[PBEsol] HfAt4 (space group P-1), Zr substituting for Hf, 1 out of 6 (remark: doubtful: it includes the strain energy of another functional's geometry): substitution energy = -0.2 eV
[PBEsol] Sr3GeN3 (space group R-3), Sn substituting for Ge, 1 out of 6: substitution energy = 0.8 eV
[MACE-MPA-0 (machine-learned potential)] ScIrGa (space group Pnma), Ge substituting for Ga, 1 out of 8: substitution energy = 0.0 eV
[LDA] Ti6IrPd (space group Pm-3), Cu substituting for Ir, 1 out of 4 (remark: doubtful: it includes the strain energy of another functional's geometry): substitution energy = 2.0 eV
[OFR2] β-GaTe, Be substituting for Ga, 1 out of 16 (remark: doubtful: it includes the strain energy of another functional's geometry): substitution energy = 0.7 eV
[BEEF-vdW] α-MoB2 (space group P6/mmm), F substituting for B, 1 in 16: substitution energy = 1.8 eV
[r2SCAN] MgLa2Cu4Si3 (space group C222), Zn substituting for Si (5-fold site), 1 out of 9: substitution energy = 1.0 eV
[HSE06+D3(BJ)] 4Hc-TaSe2, Te substituting for Se (site 2 of 4), 1 out of 24 (remark: doubtful: it includes the strain energy of another functional's geometry): substitution energy = 0.8 eV
[PBEsol] FeSi-type RuSi (space group P213), Ca substituting for Ru, 1 in 16: substitution energy = 2.5 eV
[PBEsol] bridgmanite (MgSiO3), H substituting for O (4-fold site), 1 out of 24: substitution energy = 6.9 eV
[PBEsol] CsBrF6 (space group R-3m), Cl substituting for Br, 1 out of 4: substitution energy = 2.4 eV
[PBEsol] HfAuIn (space group P-6m2), Cu substituting for Au, 1 out of 12: substitution energy = 0.6 eV
[SevenNet-0 (machine-learned potential)] TaMo15 (space group Pm-3m), Pb substituting for Mo (site 2 of 4), 1 out of 30: substitution energy = 2.3 eV
[r2SCAN] Co2HfSi2 (space group I4/mmm), Ag substituting for Co, 1 out of 10: substitution energy = 2.6 eV
[r²SCAN+SOC] D0a NbPt3, Au substituting for Pt (site 2 of 2), 1 out of 24 (remark: doubtful: it includes the strain energy of another functional's geometry): substitution energy = 0.7 eV
[HSE06] K2NiF4-type Ca2SiO4 (space group I4/mmm), Au substituting for Ca, 1 in 10 (remark: doubtful: it includes the strain energy of another functional's geometry): substitution energy = 9.0 eV
[HSE06] infinite-layer CaCuO2, Bi substituting for Ca, 1 out of 8: substitution energy = 4.3 eV
[TM] CrFe3Sb4 (space group P-3m1), Bi substituting for Sb (next to 3 Cr and 3 Fe), 1 out of 16 (remark: doubtful: it includes the strain energy of another functional's geometry): substitution energy = 0.0 eV
[HSE06] Ag2CdSiS4 (space group Pmn21), Pb substituting for Ag, 1 out of 8: substitution energy = 1.6 eV
[PBEsol] Y2RuNi3Ga4 (space group P-4m2), Zn substituting for Ga (site 2 of 3), 1 out of 16: substitution energy = 0.6 eV
[r2SCAN] Mg2HfCu9 (space group R-3m), Pt substituting for Cu (site 1 of 3), 1 in 36 (remark: doubtful: it includes the strain energy of another functional's geometry): substitution energy = -1.2 eV
[r2SCAN] B6C (space group R-3m), Ge substituting for B (next to 1 C), 1 out of 48: substitution energy = 2.8 eV
[PBEsol] Ta5Si3 (space group Fmmm), Fe substituting for Si (10-fold site), 1 out of 12: substitution energy = 2.0 eV
[PET-MAD-S 1.6 (machine-learned potential)] SrAuCuGe2 (space group I-4m2), Si substituting for Ge, 1 in 10: substitution energy = 0.0 eV
[MACE-MPA-0 (machine-learned potential)] Ca4NAsTe (space group Cmcm), S substituting for As, 1 out of 4: substitution energy = -0.6 eV
[PBEsol] MoAgCl6 (space group R-3), Ta substituting for Mo, 1 out of 4: substitution energy = -2.9 eV
[r2SCAN] chalcopyrite AgAlS2 (space group I-42d), Bi substituting for Ag, 1 out of 8: substitution energy = 2.3 eV
[vdW-DF2] 2H delafossite YCuO2, Br substituting for O, 1 out of 16 (remark: doubtful: it includes the strain energy of another functional's geometry): substitution energy = 4.7 eV
[PBEsol] Hg3Se2Te (space group Pmm2), Sb substituting for Te, 1 out of 4: substitution energy = 0.9 eV
[r²SCAN+rVV10] VNi2Al (space group P4/mmm), Pd substituting for Ni, 1 out of 16: substitution energy = 0.0 eV
[WC] tetragonal YC2 (space group I4/mmm), Mo substituting for Y, 1 in 16 (remark: doubtful: it includes the strain energy of another functional's geometry): substitution energy = 3.7 eV
[SevenNet-0 (machine-learned potential)] CuInSiSe4 (space group I-4), B substituting for Si, 1 in 5: substitution energy = 1.1 eV